Calculated properties

Nb1 Si2 (P6222) (C40 structure, in tension along [10-10], other stresses relaxed) was studied in DFT (r2SCAN), where its lateral strain ε_lat normal to the plane containing the load axis and [-12-10] at 1% longitudinal tensile strain equals -0.2 %, its lateral strain ε_lat normal to the plane containing the load axis and [-12-10] at 2.5% longitudinal tensile strain equals -0.4 %, its lateral strain ε_lat normal to the plane containing the load axis and [-12-10] at 5% longitudinal tensile strain equals -0.7 %, its lateral strain ε_lat normal to the plane containing the load axis and [-12-10] at 7.5% longitudinal tensile strain equals -1.0 %, its lateral strain ε_lat normal to the plane containing the load axis and [-12-10] at 10% longitudinal tensile strain equals -1.3 % and its lateral strain ε_lat normal to the plane containing the load axis and [-12-10] at 12.5% longitudinal tensile strain equals -1.7 %. Within ωB97X-D3(BJ), the gas-phase abstraction Al(CH3)3 + O → Al(CH2)(CH3)2 + OH is found to have a ΔrS(298 K, 1 bar) of 31.1 J/(mol K) and a zero-point vibrational energy contribution to the heat of reaction of -10.3 kJ mol⁻¹. The recoil ejection of MoF from the surface of surface obtained by adding 1.2 F atoms per nm² to bare Mo(110) (kick along the outward normal to the group MoF as a whole with ligands that it shared with its neighbours, which has 10 Mo-Mo and 2 F-Mo bonds to the surface and whose Mo lies 1.48 Å below the highest atom, 0.84 nm² cell at 0 K, one trajectory after a recoil of 9.008 eV) was studied in r2SCAN molecular dynamics, where its normal kinetic energy of MoF at 14.63 fs equals 7.71 eV, its normal kinetic energy of MoF at 29.58 fs equals 6.05 eV, its normal kinetic energy of MoF at 45.95 fs equals 4.81 eV, its normal kinetic energy of MoF at 62.73 fs equals 3.85 eV, its normal kinetic energy of MoF at 84.95 fs equals 2.72 eV and its normal kinetic energy of MoF at 111.1 fs equals 1.79 eV. the reaction in which H2O2 in water oxidizes the silicon–germanium bond of the SiGe model cluster SiH2(GeH3)-GeH3 (no further explicit waters, etchant at 1 mol/L, one-step oxidation) was studied in PBE0-D3(BJ)/SMD//B3LYP-D4 (remark: this method missed its lab check; another saddle is lower in this method; ωB97M-V's barriers for Ge and SiGe are far above those from measured etch rates), where its Δ‡G at 25 °C (greatest increase from the reactants or any preceding local minimum) equals 168.2 kJ mol⁻¹ and its log10 of the pseudo-first-order Eyring rate constant per bond in s⁻¹ at 25 °C and 1 mol/L etchant equals -16.7. Within r2SCAN+rVV10, a ferroelectric Pca2_1 HfO2(001) film sandwiched between Mo(110) electrodes under short-circuit conditions (8 cation planes thick, bcc Mo strained to fit the film, abrupt single-domain model, polarization counted from cubic fluorite, with 1 O removed for each outermost cation at its top interface, polarized away from the top interface, planes counted from the interface that the polarization points away from) (remark: not checked against measurements) is found to have a Fermi-level density of states of cation layer 1 of 0.28 per eV per cation, a Fermi-level density of states of cation layer 2 of 0.012 per eV per cation, a Fermi-level density of states of cation layer 3 of 0.0010 per eV per cation, a Fermi-level density of states of cation layer 4 of 7.6e-05 per eV per cation, a Fermi-level density of states of cation layer 5 of 5.1e-05 per eV per cation and a Fermi-level density of states of cation layer 6 of 0.00062 per eV per cation. A Hf atom (in C9H16HfN2; bonded to 2 N and 6 C, and to 2 O of the surface) of the adsorbed product of the step O-Hf(C5H5)(NMe2)2* + O → O-Hf(C5H5)(NMe2)(NMeCH2)* + OH (earlier: HfCp(NMe2)3 binds at O-H and loses NMe2 as HNMe2) on surface-hydroxylated m-HfO2(-111) (2.3 OH_t and 2.3 OH_br per nm²) (coverage 0.76 per nm²) was studied in r2SCAN on r2SCAN+rVV10 geometries (remark: the product may have lower forms), where its ground-state q_Bader(Hf) equals 2.33 e, its q_Bader(Hf) with the core hole (hole charge included) equals 2.28 e, its Hf local magnetic moment (spin part, ground state) equals 0.10 μ_B, its local spin moment of Hf in the presence of the core hole equals 0.25 μ_B and its extra electrons in the adsorbate's Bader volumes with the core hole relative to the ground state (overestimate of charge transfer) equals 0.35. Within r2SCAN+rVV10, a supported Ni_6 cluster on NH2- and NH-covered β-Si3N4(10-10) (4.5 and 4.5 per nm², respectively) (lowest form found, unreacted with the surface) (remark: this method missed its lab check; an atom lies within the surface) is found to have a ΔE per atom relative to bulk metal of 1.80 eV, a mean adsorption energy per atom relative to free atoms (positive = exothermic) of 3.04 eV and a fragmentation energy into adsorbed clusters of 3 and 3 atoms of 2.12 eV. Within hybrid DFT (HSE06), an N vacancy near the interface of SiO2 on GaN(1-100) (4.4 Å into the GaN from interface 1, at a site bonded to 4 Ga) (remark: one site in one model; this method missed its lab check) is found to have a Franck–Condon (vertical) charge transition level, +1 → 0, above the GaN valence band edge of 3.64 eV, an E_rel (q: +1 → 0, after the vertical transition) of 0.70 eV, a Franck–Condon (vertical) charge transition level, 0 → +1, above the GaN valence band edge of 2.12 eV, an E_rel (q: 0 → +1, after the vertical transition) of 0.82 eV and a ΔQ between the relaxed geometries of charge states +1 and 0 of 3.5 amu^½ Å. Pca2₁ ZrO2 with Ba on 6.25% and Nb on 12.5% of the cation sites (stress-free, one quasi-random Zr26Nb4Ba2O64 cell, single domain, axis 1 the long one and 3 along the polarization as counted from fluorite) was studied in r2SCAN+rVV10 (remark: not checked against measurements), where its e33 piezoelectric coefficient equals -1.60 C m⁻², its e31 piezoelectric coefficient equals -2.43 C m⁻², its e32 piezoelectric coefficient equals -2.56 C m⁻², its e15 piezoelectric coefficient equals -0.35 C m⁻² and its e24 piezoelectric coefficient equals 0.65 C m⁻². Within rev-vdW-DF2//r2SCAN+rVV10, the reaction Ba(C2H5)2* → Ba vacancy + Ba(C2H5)2(g) at a top Ba atom (originally bonded to 7 F) on (111) surface of BaF2 (1.48 nm² cell) (remark: not checked against measurements) is found to have an energy change on desorption of the etch product of 4.80 eV. Within r2SCAN with semicore states, an In atom (bonded to 6 O at 2.07 to 2.24 Å) in a-In-Ga-O (cation ratio In:Ga = 2:1) (defect-free, quenched sample 4) (remark: such values missed their lab check, which had only other elements; a learned potential made the glass) is found to have a ¹¹⁵In NQCC (C_Q) of 227 MHz. a single Co adatom on Ru(0001) with Sb in a quarter of its top layer was studied in DFT-PBEsol (remark: the added element's arrangement is assumed), where its nearest Ru neighbor distance at the minimum-energy binding site equals 2.34 Å, its adsorption height at the most stable site, measured from the clean surface's topmost atom equals 1.30 Å, its QTAIM (Bader) charge at the minimum-energy site equals 0.10 e and its absolute Hirshfeld spin moment of the adatom at its most stable site equals 1.74 μ_B. Within hybrid DFT (HSE06), Si on Hf's site next to W on Hf's site in HfZrO4 (Pc) (polar orthorhombic phase, Hf and Zr in alternate (001) planes, charge +1, spin 1/2, about C1 symmetry, nucleus: W with 7 O at 1.87 to 2.36 Å, part of the defect and with the most spin) (remark: transition-metal guests' couplings missed their lab check; much of the isotropic part may be the PAW potential's error; the PAW potential made test molecules' isotropic parts too large; the orbital term is left out, and may be large; the isotropic part lacks core polarization; in a test radical the isotropic part was over 25% off the all-electron value) is found to have an isotropic component of the ¹⁸³W hyperfine interaction of -182 MHz. Within r2SCAN on HSE06 geometries, germanium substituting for lanthanum next to germanium substituting for lanthanum in hexagonal La2O3 (P-3m1) (charge +1, spin 1/2, about C1 symmetry, nucleus: La with 7 O at 2.34 to 2.76 Å, 3.44 Å from the atom with the most spin, mean of 2 alike) (remark: this charge is never the stable one) is found to have a Voronoi spin population of the atom of 0.003 electrons. gaseous CF3CHFCHF2 (name: 1,1,1,2,3,3-hexafluoropropane) was studied in G0W0@ωB97X-D3(BJ)//ωB97X-D3(BJ) (remark: not checked against measurements), where its EB of occupied level 10 (numbered from the HOMO, degenerate levels grouped) equals 20.1 eV, its EB of occupied level 11 (numbered from the HOMO, degenerate levels grouped) equals 21.0 eV, its EB of occupied level 12 (numbered from the HOMO, degenerate levels grouped) equals 21.0 eV, its EB of occupied level 13 (numbered from the HOMO, degenerate levels grouped) equals 22.9 eV, its EB of occupied level 14 (numbered from the HOMO, degenerate levels grouped) equals 24.4 eV and its EB of occupied level 15 (numbered from the HOMO, degenerate levels grouped) equals 26.9 eV. H_i near the Al2O3/In0.5Ga0.5As(110) interface (8.0 Å into the In0.5Ga0.5As from interface 2, the lower (110) face of In0.5Ga0.5As against Al2O3, bonded to 1 As at charge +1, bonded to 1 Ga at charge -1) was studied in hybrid DFT (HSE06) (remark: one site in one model; this method missed its lab check), where its 75As isotropic hyperfine interaction at the main spin-bearing atom, charge state 0 equals 355.0 MHz. Within PBEsol ΔSCF on r2SCAN+rVV10 geometries, an F atom (in F6W; bonded to W; one of 4 alike) of reacted WF6 (turned into F6OW (with O from the slab, on Al)) on (OH + H)/AlN(10-10) (one Al-OH bond per top Al, one N-H bond per top N) (coverage 1.08 per nm²) (remark: not checked against measurements; the surface is metastable, as it has a lower form; other products may be lower) is found to have a F 1s binding energy shift relative to F bonded to W in gas-phase WF6 of -3.00 eV. inward N diffusion at the FM Ni(111) surface (2.1 N atoms/nm², from its most stable site up to 2.15 Å deep to that 2.15 to 4.3 Å deep) was studied in rev-vdW-DF2 + harmonic transition-state theory (remark: this method missed its lab check), where its decadic logarithm of the 200 °C rate coefficient in s⁻¹ equals -8.7, its decadic logarithm of the 300 °C rate coefficient in s⁻¹ equals -5.0 and its decadic logarithm of the 400 °C rate coefficient in s⁻¹ equals -2.3. (Nd, Al) co-substituted perovskite BaTiO3 (6 Nd on Ba sites and 6 Al on Ti sites per 8 formula units) (one quasi-random cell, stress-free, space group Ama2, pseudocubic axes a ≤ b ≤ c, single domain at 0 K and fixed strain) was studied in DFT-PBEsol (remark: not checked against measurements; its symmetry isn't settled; one mode may be slightly unstable), where its a-axis large-signal dielectric constant κ for a ±1 MV/cm field swing equals 37.3, its ΔPa at E = 1 MV/cm equals 3.22 μC/cm² and its Wst (1 MV/cm, E ∥ a) equals 1.61 J/cm³. one Pt interstitial in FSG (SiOF) with 7% F (charge 0, mean over cells) was studied in DFT (r2SCAN) (remark: the glass is a bond-switching model), where its atoms-in-molecules charge of Pt at the migration TS equals -0.12 e, its saddle-point net spin moment for migration equals 0.0 μ_B, its d_min(Pt–X), X = any atom, migration saddle point equals 2.05 Å and its elastic strain energy of the glass network at the migration transition state equals 1.73 eV. An O atom (bonded to 3 In and 1 Zn; 3.96 Å from the defect) at interstitial H (charge +1; as a hydroxyl; nearest metals Ga at 2.6 Å, In at 2.7 Å, In at 2.7 Å, Ga at 3.0 Å and Zn at 3.4 Å) in amorphous InGaZnO4 was studied in HSE06 on r2SCAN geometries (remark: such values missed their lab check; a learned potential made the glass; includes a lasting rearrangement of the glass; the sign means little, as η is near 1), where its ¹⁷O C_Q equals -2.50 MHz. Within rev-vdW-DF2, AlH(CH3)2 adsorbed on the Al-terminated Al3Ti(110) surface precovered with 17.1 Al atoms/nm² (1.4 nm² cell) is found to have a sum of net atomic Bader charges over the adsorbate of -0.23 e, a ΔWF on adsorption of 0.04 eV and an ω_max of the adsorbate (harmonic) of 3001 cm⁻¹. the reaction Ru(dmbd)(CO)3* → Ru(CH3C(CH2)C(CH2)CH2)(CO)3* + H* on Al-terminated RuAl(100) precovered with 4.3 C2H5 per nm² (1.61 nm² cell, dmbd: 2,3-dimethylbutadiene) was studied in RPBE//rev-vdW-DF2 (remark: the reactant is unbound in this method, so this means little), where its forward activation barrier from the adsorbed reactant equals 3.78 eV. CH2CCC* → CHCCC* + H* on the Sc/Si-terminated ScSi(010) surface (lattice constants c < a < b) was studied in optB88-vdW//rev-vdW-DF2 (remark: not checked against measurements), where its energy change of the surface reaction, each species adsorbed on its own equals 0.34 eV. The etch step (*Ge)2(*SiH)Ge• + COF2(g) → (*Ge)2(*SiH)GeF + COF(g) (the dangling bond taking F from COF2) on dimerized Si0.5Ge0.5(100)-(2×1) with all dimer atoms singly capped by hydrogen (1.22 nm² cell) was studied in transition-state theory on r2SCAN+rVV10 (remark: this method missed its lab check on barriers; one random arrangement of the alloy; semilocal DFT tends to lower or remove radicals' barriers), where its log10 of the forward rate per vacant site (s⁻¹) from the gas at a reactant partial pressure of 1 Torr and 25 °C equals -13.5, its log10 of the forward rate per vacant site (s⁻¹) from the gas at a reactant partial pressure of 1 Torr and 250 °C equals -6.5, its log10 of the forward rate per vacant site (s⁻¹) from the gas at a reactant partial pressure of 1 Torr and 600 °C equals -2.6, its log10 of the forward rate constant (s⁻¹) at 25 °C, starting from the adsorbed reactant equals -6.5 and its log10 of the forward rate constant (s⁻¹) at 250 °C, starting from the adsorbed reactant equals 1.7. Within DFT (r2SCAN), an O atom (neighbours In at 2.20 Å (which has 6 O), In at 2.25 Å (6 O), In at 2.34 Å (6 O), In at 2.44 Å (4 O); 3.35 Å from the defect) at an O vacancy holding one H (charge -1; as H on metal; the missing O was bonded to 4 In; nearest metals In at 2.2 Å, In at 2.3 Å, In at 2.5 Å, In at 2.6 Å and Ga at 3.5 Å) in amorphous In-Ga-Zn oxide (In:Ga:Zn = 3:1:1) (remark: not checked against measurements; a learned potential made the glass; it may ionize in a larger cell; metals trap two of the electrons, and in HSE06 such forms are almost never as stable as charge +1; without the cell's charged background, about 0.2 eV higher per unit of positive charge; with the core hole its sign may differ) is found to have an initial-state O 1s core-level binding energy shift relative to the O average in the defect-free film of -0.67 eV and an initial-state chemical shift of the O 1s XPS binding energy from the same atom's defect-free value of -0.56 eV. Vacancy-assisted indium migration in B2 Ta1 (P6/mmm) (on Ta's site, paired with a vacancy of Ta) was studied in DFT (r2SCAN) (remark: not checked against measurements; the ideal crystal is unstable in this method), where its solute–vacancy binding energy (positive = attractive) equals 0.19 eV. Within ωB97M-V/C-PCM//B3LYP-D4, the aqueous cleavage of the Al-N bond of AlCl2(H2O)-NH2 (a cluster model of AlN) by OH⁻ (3 further explicit waters, etchant at 1 mol/L, hydrolysis) (remark: this method missed its lab check; the metal has fewer neighbors than in many solids, so may react far more easily than its film; the metal may hold too few waters; ωB97M-V's barriers on metals are below measured ones) is found to have a Δ‡G at 25 °C (greatest increase from the reactants or any preceding local minimum) of 29.2 kJ mol⁻¹ and a log10 of the pseudo-first-order Eyring rate constant per bond in s⁻¹ at 25 °C and 1 mol/L etchant of 7.7. A C atom (in CHO2; bonded to H and 2 O) of reacted HCOOH (split into CHO2 (on Y) and H (on O)) on clean Y2O3(111) (bixbyite, space group Ia-3) (coverage 0.52 per nm²) was studied in HSE06 ΔSCF on r2SCAN+rVV10 geometries (remark: its lab check passed, but had no case like this; other products may be lower; less sure, as electrons probably drifted into a level that the hole pulls down), where its C 1s core-level binding energy (CLBE, from the surface's pre-adsorption vacuum level, aligned to one measured peak) equals 293.90 eV. Within transition-state theory on RPBE with r2SCAN+rVV10's prefactor, a single P adatom on Au(111) (remark: the same calculation in r2SCAN+rVV10 missed its lab check on barriers) is found to have a hop frequency per pathway in the easiest direction at 25 °C of 5.7e+06 s⁻¹, a hop frequency per pathway in the easiest direction at 100 °C of 9.3e+07 s⁻¹, a hop frequency per pathway in the easiest direction at 250 °C of 2.2e+09 s⁻¹ and a hop frequency per pathway in the easiest direction at 400 °C of 1.3e+10 s⁻¹. A surface Pt atom (bonded to 9 Pt, and to Cl and Ti of the adsorbate; 0.1 Å above the adsorbate-free surface's top heavy atom; one of 2 alike) beside the adsorbed product of the step TiCl4 → TiCl3* + Cl* on pristine Pt(111) (coverage 0.94 per nm²) was studied in r2SCAN on r2SCAN+rVV10 geometries (remark: the program warned about the relaxation's electronic state; the product may have lower forms), where its ground-state q_Bader(Pt) equals -0.04 e, its q_Bader(Pt) with the core hole (hole charge included) equals 0.02 e and its spread of initial-state Pt 4f7/2 binding-energy shifts over like sites (maximum minus minimum) equals 0.20 eV. The band of the symmetric C-H stretch of CH3 bonded to Si (3 modes per cell) at the reacting site after the step SiMe3(NMe2) → SiMe3* + NMe2* on W(110), with half a layer of O in threefold hollows (2×1) (1.1 nm² cell) was studied in rev-vdW-DF2 (remark: such values missed their lab check in r2SCAN+rVV10; the product may have lower forms), where its intensity-weighted band center in the harmonic approximation equals 2934 cm⁻¹.